KCu3NiO6 (R-3m)
functional: DFT-r2SCAN
remark: the magnetic order is undecided
magnetization M: 0.18 μ_B/atom

Y2PdBi2 (Pn-3m)
functional: DFT-PBE
magnetization M: 0.00 μ_B/atom